Calculated properties

r2SCAN+rVV10 shifted to the HSE06 gap run on CaSnTe₂ [P4/mmm] finished: refractive index at 589 nm (E ⊥ c) = 3.57, c-axis refractive index at 589 nm = 2.82
r2SCAN shifted to the HSE06 gap run on CdNpF6 [R-3] finished: refractive index at 589 nm (E ⊥ c) = 1.49, c-axis refractive index at 589 nm = 1.51
r2SCAN shifted to the HSE06 gap run on Tl2AmP4O12 [I-4] finished: refractive index at 589 nm (E ⊥ c) = 1.79, c-axis refractive index at 589 nm = 1.74
r2SCAN+U shifted to the HSE06 gap run on CsCrV₂O₇ [P2/c] finished: refractive index at 48° from [001] at a wavelength of 589 nm = 2.11, n(589 nm) at 37° from the a axis = 2.20, index of refraction for b-polarized light (589 nm) = 2.31
r2SCAN+rVV10 shifted to the HSE06 gap run on Cs2Au2ZrTe4 [C222] finished: index of refraction for a-polarized light (589 nm) = 3.24, index of refraction for b-polarized light (589 nm) = 3.14, c-axis refractive index at 589 nm = 3.20
r2SCAN+rVV10 shifted to the HSE06 gap run on AgScCl₄ [C2/m] finished: refractive index n for 589 nm light polarised nearly normal to the b–c plane = 1.86, index of refraction for b-polarized light (589 nm) = 1.95, refractive index at 8° from [001] at a wavelength of 589 nm = 2.04
r2SCAN+rVV10 shifted to the HSE06 gap run on C₁₄H₁₃N₃OS [P-1] finished: n(589 nm) at 52° from the a axis = 1.57, refractive index at 36° from [001] at a wavelength of 589 nm = 1.99, n(589 nm) at 39° from the a axis = 2.05
r2SCAN+rVV10 shifted to the HSE06 gap run on Cs₂Ag₂UTe₄ [C2/m] finished: refractive index approximately perpendicular to (001) at a wavelength of 589 nm = 2.75, n(589 nm) at 3° from the a axis = 3.21, index of refraction for b-polarized light (589 nm) = 3.45